Calculated properties

- hexagonal TaB2(0001)/orthorhombic SiS2(100) Schottky contact: r2SCAN+rVV10 with HSE06 band edges (remark: this method failed a lab check: a barrier's change between two metals on one substrate) ΦBn 2.34 eV, ΦBp 1.53 eV
- fluorite-type NiSi2(111)/hexagonal BeO(11-20) Schottky contact: r2SCAN+rVV10 with HSE06 band edges (remark: this method failed a lab check: a barrier's change between two metals on one substrate) ΦBn 4.66 eV, ΦBp 4.94 eV
- trigonal Ta2C(0001)/orthorhombic BaSi2O5(100) Schottky contact: r2SCAN+rVV10 with HSE06 band edges (remark: this method failed a lab check: a barrier's change between two metals on one substrate) ΦBn 4.73 eV, ΦBp 1.95 eV
- Al(110)/1L SnS2 contact: r2SCAN+rVV10 with HSE06 band edges (remark: the sheet didn't stay whole; this method failed a lab check: a barrier's change between two contacts, against spectra) ΦBn 1.244 eV, ΦBp 1.22 eV
- orthorhombic ScSi(111)/cubic ZnSe2(110) Schottky contact: r2SCAN+rVV10 with HSE06 band edges (remark: this method failed a lab check: a barrier's change between two metals on one substrate) ΦBn 0.64 eV, ΦBp 1.01 eV
- Ti3Pt on SiGe(110): r2SCAN with HSE06 band edges (remark: this method failed its lab check) ΦBn 0.47 eV, ΦBp 0.56 eV
- ErH2 on top of AlGaAs2(001): r2SCAN with HSE06 band edges (remark: this method failed its lab check; 4f levels left out) ΦBn 0.56 eV, ΦBp 1.18 eV
- CuAl on top of Si(110): r2SCAN with HSE06 band edges (remark: this method failed its lab check) ΦBn 0.63 eV, ΦBp 0.49 eV